Compound, Space group, Case, Functional, Result
Ti3PdAl2, Cmmm, -, SevenNet-0 (machine-learned potential), cell volume per atom 16.0 Å³ per atom
Zr₂Fe₂CSi₂, #12, "(100) surface, 4.0 Å slab", PET-OMat-S (machine-learned potential), surface energy γ 2.70 J/m^2
In₂Rb₄S₅, #2, "Hg_In center (site 2 of 2), 1 out of 8", DFT-r2SCAN, substitution energy E_sub 2.85 eV
NiRh₄Sr₂Sb₃, #21, "Ag_Rh center (site 2 of 3), 1 out of 12", DFT-HSE06, density of electronic states g(E) within roughly 0.4 eV on either side of the Fermi level 0.467 states/eV per atom; spin polarization near the Fermi level -8.27 %; total magnetic moment per cell 3.317 Bohr magnetons; maximum local spin moment 1.335 Bohr magnetons
GaBiO₃, #54, "As_Bi center, 1 out of 8", DFT-r2SCAN, cell parameter a 5.406 Å; b-axis length 5.108 Å; c-axis lattice parameter 9.951 Å; avg. dopant–NN distance (4 neighbors) 1.989 Å; relative change in volume per atom -1.274 %
AlIn₄P₂Sb₃, #1, -, PBEsol+D3(BJ), calculated energy gap between occupied and unoccupied states 0.000 eV
AuSrAs, #187, "neutral As_Au center, cell size N_atoms = 24", SCAN, density of electronic states g(E) within roughly 0.4 eV on either side of the Fermi level 0.204 states/eV per atom
Mo₃Ta₂S₁₀, -, "neutral Mo_Ta center (site 2 of 2) in a sheet, 30-atom cell, μ_i = μ_i(pure element)", MACE-MPA-0 (machine-learned potential), ΔE_f 0.60 eV